Simulation summary

* Al₃PAs₂ (C2, monoclinic), V_Al (q = 0) center (site 3 of 3), vs. pure elements, 48 atoms/cell: HSE06 (remark: doubtful: it includes the strain energy of another functional's geometry) energy of formation 5.60 eV
* CdZn₂O₃ (cadmium zinc oxide) (Cc, monoclinic), V_O (q = 0) center (site 2 of 3), vs. pure elements, 36 atoms/cell: HSE06 (remark: doubtful: it includes the strain energy of another functional's geometry) energy of formation 3.42 eV
* Ni₂La₃N₃P₂ (I4/mmm, tetragonal), V_N (q = 0) center (next to 6 La), vs. pure elements, 50 atoms/cell: r2SCAN+rVV10 energy of formation 2.97 eV
* CaH₂O₂ (P-3m1, trigonal), V_O (q = 0) center, vs. pure elements, 45 atoms/cell: r2SCAN+D3(BJ) energy of formation 4.32 eV
* InAl7As7Sb (Cm), neutral As vacancy (site 7 of 7), 48-atom cell, from the pure elements: SCAN (remark: doubtful: it includes the strain energy of another functional's geometry) energy of formation 4.47 eV
* InGa3As4 (Pm), neutral In interstitial, 32-atom cell, from the pure elements: LDA (remark: doubtful: it includes the strain energy of another functional's geometry) energy of formation 1.98 eV
* Ga₂Sc₂GeO₈ (C2/m, monoclinic), Scᵢ (q = 0) center, vs. pure elements, 26 atoms/cell: AM05 (remark: doubtful: it includes the strain energy of another functional's geometry) energy of formation -0.78 eV
* Co₇Al intermetallic (Fm-3m, cubic), Bᵢ (q = 0) center, supercell of 32 atoms, under aluminum-rich conditions: HSE06 (remark: doubtful: it includes the strain energy of another functional's geometry) energy of formation 2.24 eV